DFT results

| Compound | System | Method | Remark | Result |
|---|---|---|---|---|
| the aqueous cleavage of the Si-O bond of SiF3-OSO2OH (a cluster model of SiO2 in sulfuric acid) by HF | 3 further explicit waters, etchant at 1 mol/L, associative path | r2SCAN-D4/SMD//B3LYP-D4 | this method missed its lab check; no saddle was found, so a constrained structure stands in for it | ΔG(TS2, Si–O cleavage + H transfer) vs. separated reactants at 25 °C -57.5 kJ/mol |
| Si-N bond breaking by acid hydrolysis (H3O⁺ in water, Si3N4 cluster model SiF3-NH2) | microsolvated by 3 extra waters, 1 mol/L etchant, associative route | DLPNO-CCSD(T)/CBS//B3LYP-D4 plus ωB97M-V/SMD solvation | this method missed its lab check; in ωB97M-V/SMD it lies below a neighboring minimum, so is no barrier from that side; probably too high, as the hydronium must stay beside the bond | Gibbs free energy change from the isolated reactants to the second transition state (hydrogen transfer) at 25 °C 39.8 kJ/mol |
| the aqueous cleavage of the Si-Si bond of SiH3-SiH3 (a cluster model of silicon) by HF2⁻ | 3 further explicit waters, etchant at 1 mol/L, associative path | r2SCAN-D4/SMD//B3LYP-D4 | this method missed its lab check; no saddle was found, so a constrained structure stands in for it; in ωB97M-V/SMD it lies below a neighboring minimum, so is no barrier from that side | ΔG(TS2, Si–Si cleavage) vs. separated reactants at 25 °C 92.0 kJ/mol |
| the aqueous cleavage of the Si-O bond of Si(CH=CH2)(OH)2-OSiH3 (a cluster model of a low-k film or a silane's monolayer) by HF | 3 further explicit waters, etchant at 1 mol/L, associative path | PBE0-D3(BJ)/SMD//B3LYP-D4 | this method missed its lab check; in ωB97M-V/SMD it lies below a neighboring minimum, so is no barrier from that side | Gibbs free energy change from the isolated reactants to the second transition state (hydrogen transfer) at 25 °C 45.2 kJ/mol; G_rel of the 3rd TS (Si-O bond-breaking step, T = 25 °C, zero at isolated reactants) 44.0 kJ/mol |
| the aqueous oxidation of the In-N bond of In(OH)2(H2O)-NH2 (a cluster model of InN) by Br2 | 3 further explicit waters, etchant at 1 mol/L, multistep oxidation | r2SCAN-D4/SMD//B3LYP-D4 | this method missed its lab check; no saddle was found, so a constrained structure stands in for it; in ωB97M-V/SMD it lies below a neighboring minimum, so is no barrier from that side; includes the metal's uptake of water; the metal may hold too few waters | ΔG(TS2, Br–Br cleavage) vs. separated reactants at 25 °C 1.7 kJ/mol |
| HCl-induced scission of the Ge–O linkage of GeH3-OH in the aqueous phase | 3 extra explicit H2O, [preassociated etchant] = 1 M, associative mechanism | r2SCAN-D4/SMD//B3LYP-D4 | this method missed its lab check; no saddle was found, so a constrained structure stands in for it | Gibbs energy at 25 °C of the second transition state, where the germanium–oxygen bond breaks, referenced to infinitely separated reactants 10.8 kJ/mol |
| wet-etch step in which HF in water breaks the Si-Cl bond of SiH3-Cl | microsolvated by 3 extra waters, 1 mol/L etchant, associative route | LC-ωPBE-D3(BJ)/SMD//B3LYP-D4 | this method missed its lab check; no saddle was found, so a constrained structure stands in for it | Gibbs energy at 25 °C of the second transition state, where the silicon–chlorine bond breaks, referenced to infinitely separated reactants 43.2 kJ/mol |
| ring opening of SiH2(SiH2)4 (an amorphous Si cluster model) by HF2⁻ in aqueous solution at the Si-Si bond of SiH2-SiH2 | microsolvated by 3 extra waters, 1 mol/L etchant, associative route | ωB97M-V/SMD//B3LYP-D4 | this method missed its lab check; no saddle was found, so a constrained structure stands in for it; in ωB97M-V/SMD it lies below a neighboring minimum, so is no barrier from that side | ΔG(TS2, Si–Si cleavage) vs. separated reactants at 25 °C 77.7 kJ/mol |